GGA-PBEsol gives W₂TiB₂ in P4/mbm a calculated Eg of 0.00 eV.

MS2 predicts that Ca₃AsFBr₂ in P4/mmm has an electron band mass of 0.43 mₑ.

r²SCAN predicts that CsErS2 in R-3m (+2.4% biaxial strain in the (0001) plane) has a magnetic moment per atom of 0.75 μB per atom.

DFT-LDA gives MoS₃ in P4/ncc a calculated Eg of 1.05 eV.

HSE12 gives KRhSe₂ in R3m (+3% equibiaxial strain in (0001), other strain components zero) a calculated lowest direct band-gap energy E_dir of 2.071 eV, a strain energy of 20.31 meV/atom and a mean biaxial stress (tension positive) of 4.476 GPa.

r²SCAN gives BeZnSnPbSb₄ in I4̄ an E_form of -0.03 eV per atom.

r2SCAN+D3(BJ) predicts that HfZrTiS₆ in P3m1 (under uniaxial strain of -0.75% in the [112̄0] direction) (remark: without LO-TO splitting) has a highest-frequency Γ mode without LO–TO splitting of 372 1/cm.

r²SCAN gives β-MoGe₂ a cell parameter a of 3.319 angstrom, a unit cell dimension c of 8.191 angstrom, a theoretical density of 8.876 g cm⁻³, a mean distance to the closest neighbouring atom of 2.663 angstrom and a Mo–neighbour distance averaged over the 10 closest atoms of 2.710 angstrom. When it is measured, a = 3.313, c = 8.195 Å (β, X-ray diffraction) and the density is 8.91 g/cm³ (β, MoSi2 type, calculated from X-ray cell).

r²SCAN gives ordered PbSe₀.₅Te₀.₅ in P3m1 (external pressure of 0.5 GPa) a theoretical density of 6.603 g cm⁻³, a mean distance to the closest neighbouring atom of 3.057 angstrom and an average distance from the Pb site to its 4 nearest neighbors of 3.087 angstrom.

GGA-PBEsol predicts that Nb₂PdNiZn₂In₂ in P4̄m2 has a bulk modulus B of 146 GPa.

r²SCAN predicts that Sr₄AsSbBr₂ in P2/m has a hole effective mass mh* harmonically averaged over directions of 0.603 mₑ.

r2SCAN+SOC predicts that PdSnTe4 in C2/m has a calculated Eg of 0.00 eV.

HLE17 predicts that KIrTe₂ in P3̄m1 (remark: doubtful) has a hole effective mass mh* harmonically averaged over directions of 1.771 mₑ.

GGA-PBEsol predicts that CsRbLa2O4 in P-6m2 (+1.5% biaxial strain in the (0001) plane) has a static dielectric constant ε0 of 21.5.

SevenNet-l3i5 (machine-learned potential) predicts that V₅Pd in Cmmm (under uniaxial strain of -2.25% in the [001] direction) (remark: without LO-TO splitting) has a highest-frequency Γ mode without LO–TO splitting of 269 1/cm.

GGA-PBEsol predicts that BiInO₃ in Pna2₁ (biaxially strained by +0.5% in the (010) plane) has a lowest zone-center optical phonon frequency (negative if imaginary) of 63.10 1/cm.

HSE06+D3(BJ) predicts that dehydroxylated pyrophyllite (Al2Si4O11) in P-1 (+0.75% uniaxial strain along [010]) has a calculated Eg of 6.17 eV.

r²SCAN gives ZnNi2Sb in Fm-3m a volume per atom of 13.6 Å³/atom.

PET-OMAD-S+D3(BJ) (machine-learned potential) gives KLiBe2P2 in P-3m1 a lowest zone-center optical phonon frequency (negative if imaginary) of 120.9 1/cm.

r2SCAN+SOC predicts that Ta₅Sn in Cmmm has a volume per atom of 18.4 Å³/atom.

HISS predicts that ordered Cd₀.₅Zn₀.₅Rh in Fm3̄m has an isotropic Poisson ratio (VRH) of 0.330, a longitudinal wave velocity of the polycrystalline aggregate of 4.899 km/s, a polycrystalline shear wave velocity of 2.468 km/s and a Debye temperature from elastic constants of 335.7 K.

AM05 predicts that rhombohedral LaFeO₃ in R3̄c (biaxially strained by +1.2% in the (0001) plane) has a calculated Eg of 0.00 eV.

HSE predicts that CaSn2Te3 in P-3m1 has a calculated lowest direct band-gap energy E_dir of 0.967 eV.

DFT-LDA gives Al3PAs2 in Imm2 a hole effective mass mh* harmonically averaged over directions of 0.273 mₑ.